Calculated properties

Within HSE06 hybrid DFT, a substitutional Ga impurity at the Si site neighboring a substitutional Cl impurity at the C site in 4H-carborundum (4H polytype, charge -1, spin 1/2, on the hexagonal site of C and the hexagonal site of Si, about C1 symmetry, nucleus: Si with 4 C at 1.88 to 1.89 Å and 1 Si at 2.64 Å, 2.64 Å from the atom with the most spin) (remark: the isotropic part lacks core polarization) is found to have a smallest-magnitude principal value of the ²⁹Si hyperfine tensor of -30.6 MHz, a ²⁹Si principal hyperfine coupling constant (intermediate in magnitude) of -30.7 MHz and a ²⁹Si A-tensor eigenvalue of greatest magnitude of -34.1 MHz. Interstitial Ca in diamond cubic Si in Fd-3m (charge 0, spin 1, about C3v symmetry, nucleus: Si with 4 Si at 2.36 Å, 7.07 Å from the atom with the most spin, mean of 6 alike) was studied in HSE06 hybrid DFT (remark: probably depends on the cell's size; rough, as it's sensitive to the k-mesh; the isotropic part lacks core polarization), where its smallest-magnitude principal value of the ²⁹Si hyperfine tensor equals -10.1 MHz, its ²⁹Si principal hyperfine coupling constant (intermediate in magnitude) equals -10.2 MHz and its ²⁹Si A-tensor eigenvalue of greatest magnitude equals -10.4 MHz. Within HSE06 hybrid DFT, a substitutional Al impurity at the Si site neighboring a substitutional Al impurity at the Si site in β-trisilicon tetranitride in P6₃/m (charge -1, spin 1/2, about Cs symmetry, nucleus: Si with 4 N at 1.69 to 1.75 Å, 4.32 Å from the atom with the most spin, mean of 2 alike) (remark: the isotropic part lacks core polarization) is found to have a smallest-magnitude principal value of the ²⁹Si hyperfine tensor of 0.64 MHz, a ²⁹Si principal hyperfine coupling constant (intermediate in magnitude) of 1.07 MHz and a ²⁹Si A-tensor eigenvalue of greatest magnitude of 1.14 MHz.